Compound & Case & Method & Remark & Transition-state energy (relative to the separated reactants) [eV] & Activation barrier (from the adsorbed state) [eV] \\
\hline
amorphous SiO2 with 4.1 OH per nm² & reaction [C4H11O2Si]* + Ru(tmm)(CO)3 → [C4H11O2Si]Ru(tmm)(CO)2* + CO (Ru(tmm)(CO)3 = tricarbonyl(trimethylenemethane)ruthenium) at a full inhibitor layer of butyltrihydroxysilane (bound by Si(nBu)(OH)3 + H* → SiC4H11O2* + H2O; 2.8 per nm²), less one molecule per cell,, 1.45 nm² cell & rev-vdW-DF2//r²SCAN+rVV10 & not checked against measurements; from a constrained structure, not a true saddle; one patch of a glass that a learned potential made; the slab has a lower form & 1.24 & 1.80 \\
amorphous Si3N4 surface with 4.3 NH2 nm⁻² and 4.3 NH nm⁻² & reaction [CHO2]* + Mo(CO)6 → [CHO2]Mo(CO)5* + CO at a full inhibitor layer of HCOOH (bound by HCOOH + NH2* → CHO2* + NH3; 4.3 per nm²), 1.16 nm² cell & ωB97M-V//r²SCAN+rVV10 & not checked against measurements; an unconfirmed saddle; its edge-sharing tetrahedra may be unusually reactive; one patch of a glass that a learned potential made; the slab has a lower form & 0.75 & 1.37 \\